formula & symmetry & case & method & remark & result & measured \\
\hline
amorphous InGaZnO4 (cooled at 270 K/ps) & - & 24 Ga atoms, defect-free, quenched sample 6 & HSE06 on r2SCAN geometries & such values missed their lab check; a learned potential made the glass & mean size of the quadrupole coupling C_Q of ⁷¹Ga (over all) 17.2 MHz; mean size of the quadrupole coupling C_Q of ⁷¹Ga (over the 18 bonded to 4 O) 18.1 MHz; mean size of the quadrupole coupling C_Q of ⁷¹Ga (over the 5 bonded to 5 O) 16.1 MHz & - \\
low-cristobalite SiO2 (101) facet terminated by single silanols at 4.9/nm² & - & C atom (in C10H25HfN2O; bonded to O and 3 C) of the adsorbed product of the step O-Hf(NEtMe)3* + tBuOH → O-Hf(NEtMe)2(OtBu)* + HNEtMe (earlier: Hf(NEtMe)4 binds at O-H and loses NEtMe as HNEtMe), surface coverage 0.61 nm⁻² & HSE06 ΔSCF on r2SCAN+rVV10 geometries & not checked against measurements; the product may have lower forms & core-level C 1s binding-energy shift (relative to C bonded to O and 3 C in gaseous tBuOH) -0.43 eV & - \\
Si(OSiH3)3-OH + 2 HF reaction (aqueous, Si-O cleavage, SiO2 cluster model) & - & 3 additional explicit water molecules, 1 M preassociated etchant, associative pathway & PBE0-D3(BJ)/SMD//B3LYP-D4 & this method missed its lab check & Gibbs energy of the reactant complex relative to the separated reactants (25 °C) 23.5 kJ/mol; Gibbs energy of the first transition state relative to the separated reactants (Si-F forms, 25 °C) 70.7 kJ/mol; Gibbs energy of the first intermediate relative to the separated reactants (adduct, 25 °C) 53.8 kJ/mol; Gibbs energy of the second transition state relative to the separated reactants (2 H transfers, 25 °C) 54.2 kJ/mol; Gibbs energy of the second intermediate relative to the separated reactants (adduct, 25 °C) 38.6 kJ/mol; Gibbs energy of the third transition state relative to the separated reactants (Si-O breaks, 25 °C) 50.7 kJ/mol & - \\
clean GaN(10-10) surface & - & reaction AsH3(g) → AsH2* + H* (dissociative adsorption; AsH2 goes to the Ga atom and H to the N atom) at two bonded surface atoms (bare Ga and bare N), periodic surface cell, 1.32 nm² & ωB97M-V//r2SCAN+rVV10 & r2SCAN+rVV10 missed its lab check on barriers; a higher saddle may lie on the way & activation barrier (from the adsorbed state) 0.92 eV; transition-state energy (relative to the separated reactants) 0.06 eV; reverse barrier 2.67 eV & - \\
β-Si3N4(0001) slab terminated by 6.0 NH2 and 6.0 NH per square nanometer of surface & - & Ir atom (in C10H14IrO4; bonded to 4 O, and to 2 N of the surface) of the adsorbed product of the step N-H* + Ir(acac)3 → N-Ir(acac)2* + Hacac, surface coverage 0.67 nm⁻² & r2SCAN ΔSCF on r2SCAN+rVV10 geometries & its lab check passed, but had no case like this; its calibration, in a metal, may not carry over; the product may have lower forms; less sure for a transition metal in a compound & core-level Ir 4f7/2 binding energy (from the vacuum level of the adsorbate-free surface, calibrated to one measured line) 66.25 eV & - \\
oxygen interstitial in a-Ga2O3 & - & at the position where it settles into a peroxide moiety at charge 0, one O bridging Ga atoms at 1.95 and 1.97 Å, the other bridging Ga atoms at 1.91 and 2.03 Å & HSE06 & a learned potential made the glass; not checked against measurements, and a related check on crystals missed; a single hole may be bound too weakly; one site in one model & transition level below conduction band (0/-1) 1.34 eV; transition level below conduction band (-1/-2) 1.87 eV; transition level above valence band (0/-1) 2.24 eV; transition level above valence band (-1/-2) 1.71 eV & - \\
an isolated pair of neutral Cd and Cs atoms & - & lowest electronic state found, head-on collision, by centre-of-mass energy & scalar-relativistic Hartree-Fock & not checked against measurements & distance of closest approach (at 1000 eV) 0.738 Å; distance of closest approach (at 3000 eV) 0.531 Å & - \\
reaction Ru(PhEt)(chd)* → Ru(PhEt)* + chd* on Ru(0001) precovered with 10.1 H per nm² & - & 1.59 nm² cell, PhEt: ethylbenzene, chd: 1,3-cyclohexadiene & RPBE//rev-vdW-DF2 & the search may have missed a lower arrangement of the layer; only an estimate, as no saddle converged & energy of the transition state relative to the gas-phase reactant 3.81 eV & - \\
Rh (elemental rhodium) & #225 & (132) face, stepped surface with (111) terraces, unreconstructed & LDA on rescaled PBEsol geometries & not checked against measurements & work function 5.08 eV & Rh (Fm-3m): work function = 4.65 eV \\
cobalt (0001) surface with adsorbed HCOO & - & cell cross-section 0.85 nm^2 & rev-vdW-DF2 & - & work function (4.7 per nm²) 4.25 eV; mean Bader charge per adsorbate (4.7 per nm²) -0.63 e; work function (5.9 per nm²) 4.15 eV; mean Bader charge per adsorbate (5.9 per nm²) -0.61 e; work function (7.1 per nm²) 4.08 eV; mean Bader charge per adsorbate (7.1 per nm²) -0.60 e & - \\
aqueous reaction H2SO4 + Zn(OH)(OZn(OH)(H2O)2)(H2O)2 → Zn(OH)(OS(O)2(OH))(H2O)2 + Zn(OH)2(H2O)2 & - & solutes in molecular (undissociated) form, 1 M in pure water, implicit solvation only & DLPNO-CCSD(T)/CBS//B3LYP-D4 plus ωB97M-V/SMD solvation & checked against only a few measurements & Gibbs energy of reaction at 25 °C -85.8 kJ/mol & - \\
clean Cu(111) surface & - & tetrakis(dimethylamido)hafnium adsorbed on a full inhibitor layer of pivalic acid (bound by tBuCOOH → C5H9O2* + ½ H2; 3.4 per nm²), less one molecule per cell,, simulation cell cross-section 1.48 nm² & transition-state theory on optB88-vdW//r2SCAN+rVV10 & not checked against measurements; the inhibitors move aside, over an unknown barrier; with estimated vibrations & Arrhenius activation energy of molecular desorption (250 °C) 1.21 eV; log10 of the rate constant of molecular desorption in s⁻¹ (150 °C) 7.9; log10 of the rate constant of molecular desorption in s⁻¹ (250 °C) 10.6; log10 of the rate constant of molecular desorption in s⁻¹ (350 °C) 12.5 & - \\
slab model of the orthorhombic Pbcn ZrO2 (100) surface (free-standing, 6 cation layers) & - & indexing cell 5.0 Å × 5.6 Å × 5.2 Å, H2O uptake of 1 per 29 Å² per side & r2SCAN+rVV10 & the same calculation in HSE06 missed its lab check; the Pbcn crystal isn't quite a minimum; sensitive to the arrangement of H; the k-mesh can miss a band edge & ionisation energy (from the bulk band edge, mean of both faces) 7.25 eV & - \\
amorphous HfO2 with an unpassivated surface & - & reaction Hf* + SiF4(g) → [1 Si in Hf's place]* + HfF4(g) at a top Hf atom (originally bonded to 5 O), 1.19 nm^2 surface supercell & rev-vdW-DF2//r2SCAN+rVV10 & not checked against measurements; one patch of a glass that a learned potential made & reaction energy of the conversion 1.04 eV & - \\
bare α-Al2O3(0001) & - & intact adsorbed ClF3, coverage 0.73 per nm² & r2SCAN on r2SCAN+rVV10 geometries & at best metastable, as a reacted form is lower & shift of the vacuum level by the adsorbate (relative to the adsorbate-free surface) -0.35 eV & - \\
(001) face of silicon (2×1 structure, rest of the surface covered with H) & - & band of the wag of SiH2 bonded to two Si (mixed with the bend of SiH bonded to Cl and two Si; one mode per cell) at the reacting site before the step Cl* + H* → HCl(g) (with one atom from each of two neighbouring top atoms that aren't dimerised (SiH-Cl and SiH-H); each site atom also has an outer H), supercell cross-section 2.4 nm² & rev-vdW-DF2 & not checked against measurements & infrared intensity (per cell, field normal to the surface) 0.0 km/mol & - \\
amorphous InGaZnO_x (In/Ga/Zn molar ratio 2/1/1) & - & Ga atom (bonded to 4 O; 2.61 Å from the defect) at an O vacancy holding one H (charge -1; as H on metal; the missing O was bonded to 2 Ga and 1 Zn; nearest metals Ga at 1.7 Å, Ga at 1.9 Å, Zn at 2.4 Å, Ga at 2.6 Å and Ga at 3.7 Å) & LAK on r2SCAN geometries & such values missed their lab check; a learned potential made the glass; the structure isn't a minimum in HSE06; metals trap two of the electrons, and in HSE06 such forms are almost never as stable as charge +1 & quadrupole coupling C_Q of ⁷¹Ga -16.8 MHz & - \\
bare W(110) & - & one impact of a neutral 25 eV Ar atom, incident along the normal, aimed at a point 0.1 Å from the highest W atom, on a line that passes 0.10 Å from W at the top and 1.48 Å from W 2.1 Å below the top, slab at 0 K, depths below the host's highest atom, negative above it & r2SCAN molecular dynamics & one trajectory, not a mean & gain in potential energy (at 1.2 fs) -0.03 eV; gain in potential energy (at 7.1 fs) -0.03 eV; gain in potential energy (at 13 fs) 0.09 eV; gain in potential energy (at 19 fs) 0.95 eV; gain in potential energy (at 25.3 fs) 10.66 eV; gain in potential energy (at 29.6 fs) 21.42 eV & - \\
clean Al(111) surface & - & Cl atom (in Cl3Si; bonded to Si; one of 2 alike) of reacted SiCl4 (split into Cl3Si (on Al) and Cl (on Al)), surface coverage 0.91 nm⁻² & PBEsol ΔSCF on r2SCAN+rVV10 geometries & not checked against measurements; other products may be lower & core-level Cl 2p3/2 binding-energy shift (relative to Cl bonded to Si in gaseous SiCl4, after adding the adsorbate-free surface's work function) -3.26 eV & - \\
4H-SiC & P63mc & Sb on C's site, 4H polytype, hexagonal (h) C site, charge +1, no free-carrier scattering, 1e20 defects/cm³, averaged over directions & HSE06 (partly with r2SCAN force constants) + T-matrix and Boltzmann transport & the same calculation in r2SCAN missed its lab check on dopants that give free carriers; the defect's scattering is probably a little low; from a small supercell, whose images affect the defect strongly & lattice thermal conductivity at 300 K (with only the defect's force-constant change) 305 W/(m K) & - \\
Si0.5Ge0.5(100), with OH on each dimer's Si and H on its Ge, on alternate sides of the row & - & 1.22 nm² cell & HSE06-D3(BJ)//r2SCAN+rVV10 & one random arrangement of the alloy & highest occupied level of the slab (relative to vacuum) -4.98 eV; lowest unoccupied level of the slab (relative to vacuum) -3.09 eV & - \\
gaseous RuOBr & - & name: bromooxoruthenium & ωB97M-V without VV10//ωB97X-D3(BJ) & not checked against measurements; a ground state's spin is unsure & mean static electronic polarizability 9.53 Å³ & - \\
W adatom on free-standing DV-graphene & - & relaxed adsorption geometry & r2SCAN+rVV10 & this method missed its lab check & distance from the sheet's mid-plane 0.79 Å & - \\
amorphous Ga-Zn-O with Ga:Zn = 1:2 & - & O atom (bonded to 3 Ga at 1.87 to 1.96 Å), non-defective cell, melt-quench realization 1 & r2SCAN with semicore states & such values missed their lab check; a learned potential made the glass & quadrupole coupling C_Q of ¹⁷O 6.04 MHz & - \\
gaseous bis(1-dimethylamino-2-methyl-2-propoxo)tin (Sn(dmamp)2) & - & C atom (bonded to 2 H, N and C; one of 2 alike), gas phase, single molecule & r2SCAN on r2SCAN+rVV10 geometries & - & Bader charge of C (ground state) 0.39 e; Bader charge of C (with the core hole, counting its charge) -0.75 e & - \\
NiAl (nickel monoaluminide) & #221 & vacancy-assisted In migration, occupying the Al lattice site, associated with a missing Al atom & PBEsol on r2SCAN geometries & not checked against measurements & solute-vacancy binding energy (positive if they attract) 0.38 eV & - \\
short-circuited metal-ferroelectric-metal capacitor of P4mm PbZr0.5Ti0.5O3(001) with SrO-terminated SrRuO3(001) as the metal & - & 17 cation planes thick, ending in (Zr,Ti)O2, ordered alloy, cubic perovskite SrRuO3 strained to fit the film, abrupt single-domain model & TASK on r2SCAN+rVV10 geometries & not checked against measurements; sensitive to spin; a band edge is near the Fermi level in r2SCAN+rVV10, so carriers may spill into the film & out-of-plane electric field in the film (negative if it opposes the polarization) -6.9 MV/cm & - \\
interstitial C at the coincidence interface of NiAl(110) with two sheets of graphene & - & most stable interstitial site, one solute atom per 1.04 nm², matched at 9:20 surface cells, rotated by 30°, graphene strained by 0.8% and -1.2% & r2SCAN+rVV10 & not checked against measurements; an idealized interface, with no sites tried inside the graphene & segregation energy from an interstitial site in bulk NiAl (negative if bound) -2.17 eV & - \\
H-transfer step from adsorbed SiH3 to the Mo(110) surface, SiH3* → SiH2* + H* & - & - & optB88-vdW//rev-vdW-DF2 & not checked against measurements & reaction energy (each species adsorbed separately) -0.39 eV & - \\
the aqueous equilibrium [Ga(H2O)6]³⁺ + C2H3N3 ⇌ [Ga(C2H3N3)(H2O)5]³⁺ + H2O & - & ligand, in any protonation state: 1,2,3-triazole & DLPNO-CCSD(T)/CBS//B3LYP-D4 plus ωB97M-V/SMD solvation with no outer waters & the same calculation in ωB97M-V/SMD missed its lab check; the method's mean absolute error on like measurements is 9.5 log units & log10 of the binding constant at 25 °C 1.9 & - \\